Calculated properties

AuAlGeSe4 [I-4] by PET-OMAD-S (machine-learned potential) -> bulk modulus B_0 38 GPa
Mn2Fe2PtNi3 [C2/m] by PET-OMat-S (machine-learned potential) -> bulk modulus B_0 109 GPa
VTi2Si2C5 [P3m1] by MACE-MPA-0 (machine-learned potential) -> bulk modulus B_0 148 GPa
Ni4Cu3In3 [P2/m] by PBEsol -> bulk modulus B_0 128 GPa
CuAu-ordered copper indium sulfide [P-4m2] by PET-OMat-S (machine-learned potential) -> bulk modulus B_0 65 GPa [measured: CuInS2 (chalcopyrite, I-42d): bulk modulus = 71.1 GPa]
HfHgGa2 [P4/mmm] by r2SCAN -> bulk modulus B_0 110 GPa
In4NP3 [P3m1] by PBEsol -> bulk modulus B_0 74 GPa
ZrB2C [R-3m] by PBEsol -> bulk modulus B_0 216 GPa
Y4Sb3Te [Pmm2] by PET-OMAD-S (machine-learned potential) -> bulk modulus B_0 61 GPa
Hf5C4Se [R-3m] by SevenNet-0 (machine-learned potential) -> bulk modulus B_0 210 GPa
AlIn3Ga4As6Sb2 [Pm] by PET-OMAD-S (machine-learned potential) -> bulk modulus B_0 55 GPa
Cd2SnS3 [P-3m1] by PET-MAD-S 1.6 (machine-learned potential) -> bulk modulus B_0 69 GPa
AuNiPd2 [P3m1] by PET-OMat-S (machine-learned potential) -> bulk modulus B_0 161 GPa
cubic NiP2 [Pa-3] by PBEsol -> bulk modulus B_0 165 GPa
La3RhZn3Sn2 [P-62m] by PET-MAD-S 1.6 (machine-learned potential) -> bulk modulus B_0 55 GPa
VPt2Al4 [R-3m] by PBEsol (remark: not the ground state) -> bulk modulus B_0 158 GPa